| crystal | case | method | remark | density of states within about 0.2 eV of the Fermi level [states/eV per atom] |
|---|---|---|---|---|
| BaCu2Al | (10-10) film, about 7 Å thick (on the ordered crystal's own axes), with Au for the outermost Cu | HSE06 | doubtful | 0.426 |